DFT results

crystal  theory  remark  activation entropy ΔS‡ at 298 K and 1 bar for the singlet pathway from isolated reactants [J/(mol K)]  change in zero-point energy on going from the free reactants to the singlet transition state [kJ/mol]
ligand-exchange pathway from CuI + SiH2Cl2 to CuCl + SiH2ClI in the gas phase  ωB97X-D3(BJ)  -  -147.0  1.3
the gas-phase oxidative addition Co(CO)2(NO) + HCl → CoHCl(CO)2(NO)  ωB97X-D3(BJ)  spin-contaminated  -140.5  1.7